scalar-relativistic Hartree-Fock gives an isolated neutral La–Au atom pair (lowest state identified, spin-unrestricted SCF) (remark: unlike r2SCAN's) a number of spin-up minus spin-down electrons with the atoms 0.7 Å apart of 6 and a number of spin-up minus spin-down electrons with the atoms 0.8 Å apart of 6.